First-principles data

the learned potential PET-OMat (on structures that it relaxed and DFT didn't) predicts that BaCuCrS3 (Cmcm) (ion: Cu, by: vacancy) has a migration barrier for Cu by vacancies, by a learned potential of 1.92 eV. the learned potential PET-MAD (on structures that it relaxed and DFT didn't) gives Li4CuCl5 (P2/m, #10) (ion: Cu, by: vacancy) a migration barrier for Cu by vacancies, by a learned potential of 0.08 eV.